MgO (space group Fm-3m), Ga on Mg's site next to Sc on Mg's site, charge -1, spin 1/2, about C2v symmetry, nucleus: Sc with 6 O at 2.15 to 2.32 Å, part of the defect and with the most spin; HSE06 (remark: not checked against measurements; the sign means little, as η is near 1); e²qQ/h of ⁴⁵Sc -8.02 MHz; asymmetry parameter of the electric-field-gradient (EFG) tensor 0.98
4H-SiC, boron-scandium pair (B_C–Sc_Si), 4H polytype, charge -1, spin 1/2, on the hexagonal site of C and the quasi-cubic site of Si, about Cs symmetry, nucleus: Sc with 3 C at 2.11 to 2.15 Å and 1 B at 2.15 Å, part of the defect, 2.15 Å from the atom with the most spin; HSE06 (remark: not checked against measurements); e²qQ/h of ⁴⁵Sc -16.2 MHz; asymmetry parameter of the electric-field-gradient (EFG) tensor 0.71
HfZrO4 (space group Pc), Sc on Hf's site next to Ta on Hf's site, polar orthorhombic phase, Hf and Zr in alternate (001) planes, charge -1, spin 1/2, about C1 symmetry, nucleus: Sc with 7 O at 2.07 to 2.39 Å, part of the defect, 3.52 Å from the atom with the most spin; r2SCAN on HSE06 geometries (remark: not checked against measurements); e²qQ/h of ⁴⁵Sc -13.0 MHz
AlN, calcium-scandium pair (Ca_Al–Sc_Al), charge 0, spin 1/2, about C1 symmetry, nucleus: Sc with 5 N at 2.01 to 2.88 Å, part of the defect, 4.0 Å from the atom with the most spin; r2SCAN on HSE06 geometries (remark: not checked against measurements); e²qQ/h of ⁴⁵Sc -9.73 MHz
monoclinic ZrO2 (space group P21/c), C on O's site next to Sc on Zr's site, charge 0, spin 1/2, on the O site with 3 Zr at a mean 2.09 Å, about C1 symmetry, nucleus: Sc with 6 O at 2.07 to 2.26 Å and 1 C at 2.30 Å, part of the defect, 2.3 Å from the atom with the most spin; r2SCAN on HSE06 geometries (remark: not checked against measurements; this charge is never the stable one); e²qQ/h of ⁴⁵Sc 16.9 MHz
GaN, scandium-vacancy pair (Sc_Ga–V_Ga), charge -1, spin 1, about Cs symmetry, nucleus: Sc with 4 N at 1.97 to 2.16 Å, part of the defect, 4.56 Å from the atom with the most spin; HSE06 (remark: not checked against measurements; the sign means little, as η is near 1); e²qQ/h of ⁴⁵Sc 23.5 MHz; asymmetry parameter of the electric-field-gradient (EFG) tensor 0.94
baddeleyite-type HfO2, nitrogen-scandium pair (N_O–Sc_Hf), charge -1, spin 1/2, on the O site with 4 Hf at a mean 2.20 Å, about C1 symmetry, nucleus: Sc with 6 O at 2.02 to 2.24 Å and 1 N at 2.53 Å, part of the defect, 2.53 Å from the atom with the most spin; HSE06 (remark: not checked against measurements; this charge is never the stable one); e²qQ/h of ⁴⁵Sc -12.2 MHz; asymmetry parameter of the electric-field-gradient (EFG) tensor 0.48